{"compound": "(11-20) LiNbO3-type LiTaO3 surface", "system": "7.7 Å film", "method": "PBEsol", "surface energy [J/m2]": 1.46}